ScVRu2 in Fm-3m, #225 was studied in r2SCAN, where its K_0 equals 210 GPa.
Within r²SCAN+U, NiAlCrGeO6 in R3, #146 is found to have a K_0 of 230 GPa.
Within r2SCAN, MnIrPd in P4/nmm, #129 is found to have a K_0 of 191 GPa.
LiMg4InO6 in Cmmm was studied in r²SCAN+rVV10, where its K_0 equals 162 GPa.
Within r²SCAN+rVV10, Li6Ag4Cd2In7AsSe4S16 in I-4, #82 is found to have a K_0 of 46 GPa.
Within PBEsol, Zr2NbCTe in Cmcm, #63 is found to have a K_0 of 148 GPa.
Li2MgB4C4 in C2/c was studied in r²SCAN+rVV10, where its K_0 equals 163 GPa.
Within r2SCAN, Th2ZrO6 in P-3m1, #164 is found to have a K_0 of 208 GPa.
Within r2SCAN, dimolybdenum phosphide in Pnma, #62 is found to have a K_0 of 239 GPa.
Ba5Sc2Nb14O23F2 in I4/mmm, #139 was studied in r2SCAN, where its K_0 equals 166 GPa.
Within r2SCAN, Lu3Ti13C8 in R-3m is found to have a K_0 of 126 GPa.
Within r2SCAN, La2YThN4 in P2/m, #10 is found to have a K_0 of 152 GPa.
Within r²SCAN+D4, LiB2C2 in R-3m, #166 is found to have a K_0 of 114 GPa.
Within r²SCAN+rVV10, titanium(III) sulfide in P63/mmc, #194 is found to have a K_0 of 46 GPa.
Hf2ZrNbWC5 in P63mc was studied in r2SCAN, where its K_0 equals 285 GPa.
SrZn12 in Fm-3c was studied in r2SCAN, where its K_0 equals 81 GPa.
CoCdGe in P4/nmm was studied in r2SCAN, where its K_0 equals 102 GPa.
BiCu6O8 in R-3, #148 was studied in r2SCAN, where its K_0 equals 146 GPa.
Within r2SCAN, RbNb5O13 in P2/c, #13 is found to have a K_0 of 93 GPa.
Within r²SCAN+rVV10, Sc4Zr9S24 in C2/m, #12 is found to have a K_0 of 40 GPa.
Within r2SCAN, CoPt3 in R-3m, #166 is found to have a K_0 of 249 GPa.
Ru2Al2Ge in I4/mmm, #139 was studied in r2SCAN, where its K_0 equals 199 GPa.
Within r²SCAN+rVV10, Al2VTe4 in Cmmm is found to have a K_0 of 52 GPa.
Sc2As in I4/mmm, #139 was studied in r2SCAN, where its K_0 equals 86 GPa.